DFT (LDA) gives MgCd2CuO4 in P3m1 (remark: doubtful: it includes the strain energy of another functional's geometry) a ΔEf of -1.43 eV atom⁻¹.